Calculated properties

- m-HfO$_2$, pair made of a F interstitial defect and a Nb dopant on a Hf site: HSE06 (remark: Nb_Hf–F_i can rearrange into a lower defect; F_i can rearrange into a lower defect) binding energy (positive if they attract) (Fermi level at mid-gap) 0.31 eV, binding energy (positive if they attract) (Fermi level at the conduction band's bottom) -0.02 eV